DFT results

CCrMo [P3m1]; r²SCAN; density of states within about 0.2 eV of the Fermi level 0.659 states/eV per atom
Y2Au3Si [Pmm2], +1.5% biaxial strain in the (100) plane; r²SCAN; density of states within about 0.2 eV of the Fermi level 0.422 states/eV per atom; mean in-plane stress, positive in tension 3.743 GPa
Zr4TiN5 [R-3m]; r2SCAN+rVV10; density of states within about 0.2 eV of the Fermi level 0.356 states/eV per atom
Mn₂MoN [#160], (112̄0) biaxial strain, ε∥ = +2%, ε⊥ = 0; r²SCAN; density of states within about 0.2 eV of the Fermi level 0.758 states/eV per atom; mean Fermi velocity 2.663 10⁵ m/s; spin polarisation near the Fermi level -5.79 %; largest spin moment on one atom 2.937 μB
Mg₅PrY₂ [#139]; GGA-PBEsol (remark: doubtful); density of states within about 0.2 eV of the Fermi level 1.925 states/eV per atom; spin polarisation near the Fermi level 56.55 %
TaSi₂ [#12]; SOGGA; density of states within about 0.2 eV of the Fermi level 0.503 states/eV per atom
Ge₃SiC₆ [#160]; r2SCAN+rVV10; density of states within about 0.2 eV of the Fermi level 0.129 states/eV per atom
Mg2La2Sb2As [I4/mmm]; GGA-PBEsol; density of states within about 0.2 eV of the Fermi level 0.388 states/eV per atom; shear modulus (Hill average) 32.42 GPa; Young's modulus (Hill average) 81.08 GPa; elastic constant C11 117.8 GPa; elastic constant C12 30.12 GPa; elastic constant C13 19.63 GPa
LaPdAuSn₂ [#129], -0.75% axial strain in the [110] direction; r²SCAN; density of states within about 0.2 eV of the Fermi level 0.384 states/eV per atom; energy relative to the unstrained cell 0.272 meV/atom; uniaxial stress, positive in tension -0.510 GPa
ZrW₂MoC₄ [#12]; rMS-RPBEl; density of states within about 0.2 eV of the Fermi level 0.415 states/eV per atom
Ta₄VMn₅ [#123], biaxially strained by +2% in the (001) plane; r²SCAN; density of states within about 0.2 eV of the Fermi level 0.266 states/eV per atom; energy relative to the unstrained cell 18.22 meV/atom; mean in-plane stress, positive in tension 10.41 GPa
θ-TaN [P-6m2], +2.25% shear strain between [1-100] and [11-20]; r2SCAN+SOC; density of states within about 0.2 eV of the Fermi level 0.019 states/eV per atom
Cd₂PbSiAs₄ [#121]; GAM; density of states within about 0.2 eV of the Fermi level 0.206 states/eV per atom
Ag₅Al₂ [#2]; HSE; density of states within about 0.2 eV of the Fermi level 0.213 states/eV per atom
WPt5 [P4/mmm], at 16 GPa; GGA-PBEsol; density of states within about 0.2 eV of the Fermi level 1.110 states/eV per atom
RuCuO₃ [#148], at the lattice parameters of FeCuO₃; r²SCAN (remark: doubtful: a missing or small moment may come from starting with too little spin, or none); density of states within about 0.2 eV of the Fermi level 0.598 states/eV per atom
Y₂CoCu [#123]; v2-sregTM (remark: not the ground state); density of states within about 0.2 eV of the Fermi level 0.679 states/eV per atom; mean Fermi velocity 4.830 10⁵ m/s; spin polarisation near the Fermi level 7.37 %; largest spin moment on one atom 1.249 μB
Ag2SnSbSe4 [P2/m], -2.4% biaxial strain in the (001) plane; GGA-PBEsol; density of states within about 0.2 eV of the Fermi level 0.209 states/eV per atom; energy relative to the unstrained cell 7.048 meV/atom; mean in-plane stress, positive in tension -2.149 GPa
Fe₆N [#162]; rev-vdW-DF2+SOC; density of states within about 0.2 eV of the Fermi level 1.069 states/eV per atom; largest spin moment on one atom 1.913 μB; largest orbital moment on one atom, in size 0.046 μB
Pt3Ag7 [C2/m], +1.5% biaxial strain in the (001) plane; GGA-PBEsol; density of states within about 0.2 eV of the Fermi level 0.367 states/eV per atom; energy relative to the unstrained cell 4.059 meV/atom; mean in-plane stress, positive in tension 2.703 GPa
LuZn₂Ga [#63]; r²SCAN; density of states within about 0.2 eV of the Fermi level 0.251 states/eV per atom
Nb₄GaC₂P [#187]; AM05; density of states within about 0.2 eV of the Fermi level 0.374 states/eV per atom
Ta6V2Au [Immm]; GAM; density of states within about 0.2 eV of the Fermi level 0.946 states/eV per atom
IrCo3 [Pm-3m]; WC (remark: doubtful); density of states within about 0.2 eV of the Fermi level 1.560 states/eV per atom; spin polarisation near the Fermi level -28.79 %
MgTiAg₄ [#65]; HSE; density of states within about 0.2 eV of the Fermi level 0.329 states/eV per atom; shear modulus (Hill average) 34.10 GPa; Young's modulus (Hill average) 91.69 GPa; Poisson's ratio (Hill average) 0.344; longitudinal speed of sound in a polycrystal 4.220 km/s; transverse speed of sound in a polycrystal 2.056 km/s
CoNi₅Al₂ [#139], at the lattice parameters of Ni₅PtAl₂; r²SCAN; density of states within about 0.2 eV of the Fermi level 0.675 states/eV per atom; spin polarisation near the Fermi level -68.30 %; largest spin moment on one atom 1.740 μB
Nb₃W₃Mo₂ [#35]; HSEsol; density of states within about 0.2 eV of the Fermi level 0.470 states/eV per atom
HfNbS₃Te [#156], +1.5% axial strain in the [11̄00] direction; r2SCAN+rVV10; density of states within about 0.2 eV of the Fermi level 0.508 states/eV per atom; energy relative to the unstrained cell 1.875 meV/atom; uniaxial stress, positive in tension 1.804 GPa
Hf₂Pd₃Au₄ [#12], +0.8% axial strain in the [010] direction; GAM; density of states within about 0.2 eV of the Fermi level 0.367 states/eV per atom
VWNbS₆ [#8]; rev-vdW-DF2; density of states within about 0.2 eV of the Fermi level 0.448 states/eV per atom
Cd₂RhAl₃ [#166], external pressure of 10 GPa; GGA-PBEsol; density of states within about 0.2 eV of the Fermi level 0.286 states/eV per atom; shear modulus (Hill average) 62.61 GPa; Young's modulus (Hill average) 164.9 GPa; elastic constant C11 218.4 GPa; elastic constant C12 88.53 GPa; elastic constant C13 118.7 GPa
Nb₃MoN₄ [#187], biaxially strained by +1.5% in the (0001) plane; GGA-PBEsol; density of states within about 0.2 eV of the Fermi level 0.302 states/eV per atom; energy relative to the unstrained cell 9.683 meV/atom; mean in-plane stress, positive in tension 10.32 GPa